a-InGaZnO4 (cooling rate 3 K/ps), O atom (bonded to 1 In, 1 Ga and 1 Zn; 3.42 Å from the defect) at interstitial H (charge -1; as a hydroxyl; nearest metals Ga at 2.3 Å, Zn at 2.5 Å, Zn at 2.6 Å, In at 3.0 Å and Zn at 3.1 Å) | r2SCAN meta-GGA (remark: such values missed their lab check; a learned potential made the glass; it may ionize in a larger cell; metals trap two of the electrons, and in HSE06 such forms are almost never as stable as charge +1) | C_Q(¹⁷O): 4.54 MHz | electric field gradient asymmetry parameter: 0.67